* ZrTi3Se8, neutral Ti vacancy in a sheet, 36-atom cell: r2SCAN+rVV10 (remark: doubtful: the moment doesn't fit the electron count, so bands are partly filled on this k-mesh) net spin moment of the cell 1.5 μB, largest spin moment on one atom 0.397 μB
* CaAu$_{2}$GaGe [P4/nmm, No. 129], (1 0 0) facet, 4.3 Å thick film: HSE06 work function 3.74 eV
* AgC$_{4}$N$_{3}$ [Ima2, No. 46], freestanding sheet, 2 layers thick: HSE06+D3(BJ) ionization potential 6.62 eV
* ScInAl$_{2}$N$_{4}$ [C2/m, No. 12], (0 1 0) facet, 4.6 Å thick film: r2SCAN+rVV10 surface energy 2.96 J/m²
* Ag$_{7}$Cu$_{3}$ [P4/mmm, No. 123]: EAM (force field) elastic constant C44 53.92 GPa, Poisson's ratio (Hill average) 0.375, longitudinal speed of sound in a polycrystal 3.892 km/s, transverse speed of sound in a polycrystal 1.741 km/s, elastic Debye temperature 234.6 K
* ScAl$_{2}$B$_{3}$N$_{6}$ [Cm, No. 8], oxygen on the nitrogen site ($\mathrm{O_{N}}$) (site 3 of 6), 8.33% O-doped: rev-vdW-DF2 net spin moment of the cell 0.999 μB, largest spin moment on one atom 0.231 μB
* LaMnRuP2 [I-4m2], neutral La vacancy, 25-atom cell: TM density of states within about 0.4 eV of the Fermi level 0.776 states/eV per atom
* Hf$_{4}$TaSe$_{10}$ [P$\bar{3}$m1, No. 164], neutral fluorine interstitial ($\mathrm{F_{i}}$), pure-element reservoirs, 45-atom supercell: r2SCAN+D3(BJ) defect formation energy -1.61 eV
* NbW3S6Se2 [Imm2], V substituting for W (next to 6 S), 1 in 6: HSE06+D3(BJ) (remark: doubtful: it includes the strain energy of another functional's geometry) substitution energy -0.09 eV
* Pt$_{12}$GaSn$_{3}$ [P4/mmm, No. 123], gold on the platinum site ($\mathrm{Au_{Pt}}$) (site 2 of 5), 1 of 24 replaced: r2SCAN+rVV10+SOC (remark: doubtful: it includes the strain energy of another functional's geometry) substitution energy 0.70 eV
* SrGa$_{2}$Al$_{6}$ [P4/mmm, No. 123], neutral aluminum vacancy ($\mathrm{V_{Al}}$) (site 3 of 3), 36-atom supercell: r2SCAN (remark: doubtful) density of states within about 0.4 eV of the Fermi level 0.378 states/eV per atom
* ScPt$_{2}$Ag [I4/mmm, No. 139], neutral silver-on-platinum antisite defect ($\mathrm{Ag_{Pt}}$), 32-atom supercell: PBEsol density of states within about 0.4 eV of the Fermi level 0.352 states/eV per atom